DFT results

Q: What does DFT-PBEsol give for Mg3Zn5S5Te3 [P3m1] (remark: without LO-TO splitting)?
A: The highest zone-center phonon frequency is 377 cm-1.

Task: estimate the DFT (LDA) result for ordered Cd0.5Zn0.5S0.25Se0.75 [P3m1].
Answer: mean electron effective mass 0.08 m_e

Q: What does hybrid DFT (HSE06) give for ScAlSi2O7 [C2]?
A: The theoretical band gap is 6.61 eV.

Q: What does DFT-PBEsol give for Ag3Tl2BiO6 [C2/m] (-0.8% equibiaxial strain in (100))?
A: The theoretical smallest direct gap is 1.460 eV.

Q: What does DFT-PBEsol give for Lu2CN2O2 [P63/mmc]?
A: The lowest optical phonon at the zone centre (negative if imaginary) is 16.25 cm⁻¹, the mean electronic relative permittivity is 4.248, the mean lattice thermal conductivity at 300 K is 6.021 W/(m K), the lattice thermal conductivity across the c axis at 300 K is 7.165 W/(m K), the lattice thermal conductivity along the c axis at 300 K is 3.732 W/(m K) and the mean lattice thermal conductivity at 300 K with a single isotope of each element is 6.022 W/(m K).

Q: What does PET-OMAD-S (machine-learned potential) give for hcp Ag [P63/mmc] (+0.75% shear strain between [11-20] and [0001]) (remark: without LO-TO splitting)?
A: The highest zone-center phonon frequency is 171 cm-1.

Task: estimate the DFT (r2SCAN) result for InGaAlBAsN3 [P1].
Answer: formation energy -0.32 eV/atom

Q: What does DFT-PBEsol give for AuInS2 [P42/m]?
A: The bulk modulus is 9 GPa.